RPBE on rescaled r2SCAN geometries run on TiSi2 [#70], freestanding 1.7 nm thick membrane with (001) surface orientation, made, axes a, b, c in increasing length, film of 8 atomic layers with an ordered F adsorbate layer of 5.1 atoms per nm² on top, conduction along [100] at 300 K (remark: not checked against measurements) finished: ballistic conductance per width = 10.1 G₀/nm, ballistic conductance per cross-sectional area = 0.454 ×10¹⁵ S/m², ratio to the bulk's ballistic conductance per area = 0.687, ratio to the bulk's conductivity (at the same constant relaxation time) = 0.504, ratio to the clean film's ballistic conductance (along the same crystal direction) = 0.853
PBEsol on rescaled r2SCAN geometries run on MoSi2 [#139], freestanding 2.96 nm thick membrane with (101) surface orientation, made, 30-atomic-layer slab, both surfaces Si-terminated, unrelaxed spacing of 0.99 Å to the subsurface Mo layer, T = 300 K, transport along [1-1-1] (remark: not checked against measurements) finished: ballistic conductance per width = 8.79 G₀/nm, ballistic conductance per cross-sectional area = 0.230 ×10¹⁵ S/m², ratio to the bulk's ballistic conductance per area = 1.48, ratio to the bulk's conductivity (at the same constant relaxation time) = 0.814
RPBE on rescaled r2SCAN geometries run on Mo [#229], freestanding 2.9 nm thick membrane with (110) surface orientation, made, 13 layers of atoms, upper face decorated with ordered nitrogen adatoms (7.1 nm⁻²), J ∥ [1-1-1], T = 300 K (remark: not checked against measurements) finished: ballistic conductance per width (Fermi level shifted by -0.2 eV) = 36.8 G₀/nm, ballistic conductance per width (Fermi level shifted by -0.1 eV) = 37.1 G₀/nm, ballistic conductance per width (Fermi level shifted by +0.1 eV) = 36.9 G₀/nm, ballistic conductance per width (Fermi level shifted by +0.2 eV) = 41.0 G₀/nm
PBEsol on rescaled r2SCAN geometries run on CoSi2 [#225], freestanding 0.75 nm thick membrane with (110) surface orientation, made, 4 layers of atoms, upper face decorated with ordered oxygen adatoms (5 nm⁻²), J ∥ [001], T = 300 K (remark: not checked against measurements) finished: ballistic conductance per width = 5.15 G₀/nm, ballistic conductance per cross-sectional area = 0.531 ×10¹⁵ S/m², ratio to the bulk's ballistic conductance per area = 0.659, ratio to the bulk's conductivity (at the same constant relaxation time) = 0.318, ratio to the clean film's ballistic conductance (along the same crystal direction) = 0.791